DFT results

Calculations on a (10-10) slab of Zr30In5CBi18 (P-31m) with r2SCAN yield an E_vac − EF of 4.02 eV.

With r2SCAN, we obtain for CdZnSeS (Pna21) a G-modulus of 23 GPa and a Young's modulus E of 60 GPa.

With r2SCAN, we obtain for a (11-20) slab of Sc4ZrNb3Al6 (P6mm) an E_vac − EF of 4.22 eV.

Calculations on a (010) slab of YbPtInGa (Cmc21) with r2SCAN yield a r2SCAN molecular adsorption energy of H2 of -0.13 eV.

Calculations on ScMnP (Cmcm) with r2SCAN yield a site magnetic moment (max.) of 3.24 μ_B, a magnetization of 0.00 T and an absolute value of the spin polarization at EF of 0.00 %.

Calculations on Cs3Sc6S10 (Pm) with r²SCAN+rVV10 yield a B0 of 43 GPa.

Calculations on Na23Nb8O32 (P1) with r2SCAN yield a mass density of 3.81 g/cm^3, an energy relative to competing phases of 24 meV atom⁻¹ and an atomisation energy per atom of 5.06 eV per atom.

Calculations on V2Fe2RuTe (I4/mmm) with r²SCANh yield a theoretical band gap Eg of 0.00 eV.

With r2SCAN, we obtain for Ni3ZnGa3Sn (R-3m) a theoretical band gap Eg of 0.00 eV.

With HSE06, we obtain for GeSO4 (Pnma) a theoretical minimum direct band gap of 6.23 eV, a theoretical band-gap energy (incl. SOC) of 6.16 eV, a mass density of 3.09 g/cm^3 and an energy relative to competing phases of 81 meV atom⁻¹.

Calculations on neutral V_Pt in HfPt5Al (P4/mmm) with r²SCAN with the RPA's correction yield a Pt vacancy formation energy with RPA correction of 1.76 eV.

With r2SCAN, we obtain for a (10-14) slab of CsNdTe2 (R-3m) (remark: 4f levels left out) an ionization potential (IP) of 4.51 eV.

With r2SCAN, we obtain for a (1-10) slab of AgMg8Cd7Te16 (P1) a surface energy of 0.29 J/m^2.

Calculations on schafarzikite-type zinc antimonite with r2SCAN yield a high-frequency dielectric constant ε∞ (r2SCAN) of 4.50.

Calculations on a (101) slab of TiZnSb2 (I-42d) with r2SCAN yield a r2SCAN molecular adsorption energy of H2 of -0.25 eV.

With HSE06, we obtain for ordered Mg0.5Zn0.5BeTe2 (P21) a theoretical minimum direct band gap of 2.79 eV.